Simulation summary

Q: What does PBEsol on HSE06 geometries give for a silicon–tungsten defect pair (SiHf–WHf) in m-HfO2 (charge state -2, total spin 1, approximate point group C1) (remark: may be spin-contaminated)?
A: The net spin on all the Hf atoms is 0.10 electrons, the net spin on all the O atoms is 0.36 electrons, the net spin on all the Si atoms is -0.52 electrons and the net spin on all the W atoms is 2.05 electrons.

Task: estimate the rev-vdW-DF2 result for the band of the antisymmetric C-H stretch of CH3 bonded to C (2 modes per cell) at the reacting site before the step O-H* + O-Si(nPr)Cl2* → (O)2Si(nPr)Cl* + HCl (earlier: Si(nPr)Cl3 binds at O-H and loses Cl as HCl) on a-SiO2 with 4.1 surface OH sites per nm² (1.5 nm² supercell) (remark: not checked against measurements; one small patch, and a learned potential made the glass).
Answer: infrared intensity (per cell, field normal to the surface) 8.0 km/mol

Q: What does r2SCAN+rVV10//rev-vdW-DF2 give for the surface step HCOOH* → HCO* + OH* on Ru (10-15) precovered by 1.8 (EtCp) per nm² (1.69 nm² surface supercell) (remark: the same calculation in rev-vdW-DF2 missed its lab check on clean surfaces' barriers; an adsorbed state may be short-lived)?
A: The activation barrier from the adsorbed reactant is 0.57 eV.

Q: What does harmonic transition-state theory on optB88-vdW//rev-vdW-DF2 give for COOH(ads) → CO2(ads) + H(ads) on HfSi(210) (Si termination, b < c < a setting) (remark: the same calculation in rev-vdW-DF2 missed its lab check on barriers)?
A: The log10 of the forward rate constant in s⁻¹ (200 °C) is 8.8, the log10 of the forward rate constant in s⁻¹ (300 °C) is 9.5, the log10 of the forward rate constant in s⁻¹ (400 °C) is 10.1 and the log10 of the backward rate constant in s⁻¹ (300 °C, per site at unit coverages) is 1.9.

Task: estimate the RPBE//r2SCAN+rVV10 result for the reaction H(surface) + 1/2 Cl2(g) → Cl(surface) + 1/2 H2(g) on 4H-SiC(000-1) with a full H monolayer on the surface C atoms, after 9.2 nm⁻² of the H have been replaced by Cl (surface unit cell of 0.98 nm²) (remark: r2SCAN+rVV10 missed its lab check on metals; a rebuilt layer, which a real surface needn't reach; on the hexagonally stacked one of this polytype's two terraces).
Answer: mean reaction energy (from zero up to this coverage) 0.41 eV

Q: What does PBEsol + non-self-consistent spin-orbit coupling on rescaled r2SCAN geometries give for a free-standing 1.22 nm thick (100) film of PtAl (space group P213) (10 atomic layers, both faces Al/Pt-terminated and cut 0.92 Å above the next Al/Pt layer, with 4.2 H atoms/nm² adsorbed in an ordered layer on the top face, 300 K, current along the more conductive in-plane <100> axis) (remark: not checked against measurements)?
A: The ballistic conductance per width is 4.57 G₀/nm, the ballistic conductance per cross-sectional area is 0.291 ×10¹⁵ S/m², the ratio to the bulk's ballistic conductance per area is 1.47, the ratio to the bulk's conductivity (at the same constant relaxation time) is 1.43 and the ratio to the clean film's ballistic conductance (along the same crystal direction) is 1.02.

Q: What does RPBE give for La segregated at the Σ9 (114)[1-10] symmetric tilt grain boundary in bcc Mo (one segregated atom for every 0.84 nm² of boundary) (remark: only its sign in r2SCAN was checked against measurements)?
A: The Rice-Wang change in the work of separation per solute atom (negative if embrittling) (solute left where the cleavage finds it) is -1.74 eV.

Task: estimate the r2SCAN+rVV10 result for the etch step (*Si)SiBr3 + Br(g) → *Si• + SiBr4(g) (Br• breaking the last Si-Si back bond; once the site has reacted with 2 HBr) on Si(111), with one H on each top Si atom (1.15 nm² cell).
Answer: Si-Br distance at the transition state (a bond that the reaction forms) 2.92 Å, Si-Si distance at the transition state (a bond that the reaction breaks) 2.57 Å and lower bound on the transition state's imaginary frequency 220 cm-1

Task: estimate the PBEsol ΔSCF on r2SCAN geometries result for a cadmium–hydrogen defect pair (Cd_Ga–H_i) in GaN (charge 0, atom: N with 1 H at 1.03 Å, 3 Ga at 1.99 to 2.00 Å and 1 Cd at 2.36 Å, 1.0 Å from the defect) (remark: such values missed their lab check).
Answer: core-level N 1s binding-energy shift (relative to the perfect crystal) 0.80 eV

Q: What does HSE give for a germanium–germanium defect pair (GeAl–GeAl) in alpha-Al2O3 (space group R-3c, #167) (ground-state configuration in each charge state) (remark: the pair may not be bound; not checked against measurements)?
A: The change in formation energy at a hydrostatic volume change of -1.5% (charge +2, Fermi level at the valence band top) is 101 meV, the change in formation energy at a hydrostatic volume change of +1.5% (charge +2, Fermi level at the valence band top) is -95 meV, the change in formation energy at -2% biaxial strain in the (001) plane (charge +2, Fermi level at the valence band top) is 336 meV, the change in formation energy at +2% biaxial strain in the (001) plane (charge +2, Fermi level at the valence band top) is 117 meV, the change in formation energy at -1% strain under uniaxial stress along [100] in the most favourable orientation (charge +2, Fermi level at the valence band top) is 59 meV and the change in formation energy at +1% strain under uniaxial stress along [100] in the most favourable orientation (charge +2, Fermi level at the valence band top) is 20 meV.

Task: estimate the r2SCAN+rVV10//rev-vdW-DF2 result for IrF* dissociation to Ir* and F* on Ir(111) at a preadsorbed N coverage of 3.9 nm⁻² (1.03 nm² surface supercell) (remark: the same calculation in rev-vdW-DF2 missed its lab check on clean surfaces' barriers).
Answer: activation barrier from the adsorbed reactant 1.49 eV, reverse activation barrier from the separately adsorbed products 0.32 eV and energy of the transition state less that on the clean surface, both relative to the gas 0.78 eV

Task: estimate the LAK on r2SCAN geometries result for an O atom (bonded to 1 In, 2 Ga and 1 Zn; 3.29 Å from the defect) at an O vacancy (charge +2; the missing O was bonded to 2 In, 1 Ga and 1 Zn; nearest metals In at 2.3 Å, In at 2.5 Å, Ga at 2.5 Å, Zn at 2.5 Å and In at 3.3 Å) in amorphous In-Ga-Zn oxide (In:Ga:Zn = 1:2:1) (remark: such values missed their lab check; a learned potential made the glass).
Answer: quadrupole coupling C_Q of ¹⁷O -2.45 MHz

Q: What does DD-r2SCAN give for interstitial aluminum (Al_i) in AlN (μ_tot(q = +2) = 1 μB, μ_tot(q = +1) = 0 μB) (remark: one charge is never the lowest (negative U); such values missed their lab check)?
A: The relaxation energy (charge +2, from the geometry of charge +1) is 1.35 eV, the Huang Rhys factor (charge +2, from the geometry of charge +1) is 38, the effective phonon energy (charge +2, along the +2/+1 configuration coordinate) is 32 meV, the relaxation energy (charge +1, from the geometry of charge +2) is 1.32 eV, the Huang Rhys factor (charge +1, from the geometry of charge +2) is 38 and the effective phonon energy (charge +1, along the +2/+1 configuration coordinate) is 31 meV.

Task: estimate the r2SCAN on HSE06 geometries result for an aluminum–phosphorus defect pair (AlSi–PSi) in zircon-type HfSiO4 (charge -1, spin 1/2, about C1 symmetry, nucleus: Hf with 8 O at 2.10 to 2.27 Å, 3.49 Å from the atom with the most spin) (remark: this charge is never the stable one).
Answer: net spin on the atom (in its Voronoi cell) 0.010 electrons

Q: What does HSE06 on r2SCAN geometries give for Pt substituting for Ge at the 90° Shockley partial in Ge (space group Fd-3m, #227) (Burgers vector 1/6⟨112⟩, line along ⟨110⟩, glide plane (111), core structure: glide set, with the double-period reconstruction, one defect per 16.1 Å of line) (remark: not checked against measurements; an electronic state is unsure)?
A: The most stable charge state (at the core, Fermi level at mid-gap) is -2 e, the most stable charge state (in the bulk, Fermi level at mid-gap) is 0.00 e, the transition level above the bulk valence band (0/-2, at the core) is 0.32 eV, the transition level above the bulk valence band (+1/0, in the bulk) is 0.08 eV, the transition level above the bulk valence band (0/-1, in the bulk) is 0.47 eV and the transition level above the bulk valence band (-1/-2, in the bulk) is 0.67 eV.